Computed values

1. 3C-SiC, W_Si defect, charge state +2, free-carrier scattering neglected: r2SCAN + T-matrix and Boltzmann transport (remark: this method missed its lab check on dopants that give free carriers; the defect's scattering is probably a little low) lattice thermal conductivity at 300 K (1e17 defects/cm³) 498 W/(m K), lattice thermal conductivity at 300 K (1e18 defects/cm³) 459 W/(m K), lattice thermal conductivity at 300 K (1e19 defects/cm³) 346 W/(m K), lattice thermal conductivity at 300 K (1e20 defects/cm³) 157 W/(m K)
2. wurtzite AlN (P63mc), Ag on Al's site, charge -2, no free-carrier scattering, 1e20 defects/cm³, averaged over directions: HSE06 (partly with r2SCAN force constants) + T-matrix and Boltzmann transport (remark: the same calculation in r2SCAN missed its lab check on dopants that give free carriers; the defect's scattering is probably a little low; from a small supercell, whose images affect the defect strongly) lattice thermal conductivity at 300 K (free paths limited by boundaries to 20 nm) 27.2 W/(m K), lattice thermal conductivity at 300 K (free paths limited by boundaries to 100 nm) 54.6 W/(m K), lattice thermal conductivity at 300 K (free paths limited by boundaries to 1000 nm) 82.5 W/(m K)
3. c-In2O3, C_In defect, 1×10²⁰ cm⁻³ of C_In defects with charge +1, C2 host site, C relaxed into an interstitial-vacancy-like configuration, phonon scattering by free carriers ignored: PBEsol (partly with r2SCAN force constants) + T-matrix and Boltzmann transport (remark: the same calculation in r2SCAN missed its lab check on dopants that give free carriers; the defect's scattering is probably a little low; rough, as an atom is too loosely held to be harmonic) lattice thermal conductivity at 300 K (with only the defect's force-constant change) 7.87 W/(m K)